Computed values

With r2SCAN, we obtain for an O atom (bonded to 2 In, 1 Ga and 1 Zn; 3.03 Å from the defect) at an O vacancy holding one H (charge +1; as H on metal; the missing O was bonded to 1 In, 1 Ga and 1 Zn; nearest metals Ga at 1.7 Å, Zn at 2.0 Å, In at 2.3 Å, Ga at 2.8 Å and Ga at 3.3 Å) in low-density a-InGaZnO4 (ρ = 5.53 g/cm³) (remark: such values missed their lab check; a learned potential made the glass; includes a lasting rearrangement of the glass) a ¹⁷O quadrupole coupling C_Q (eQV_zz/h) of -1.72 MHz and a η (EFG) of 0.85.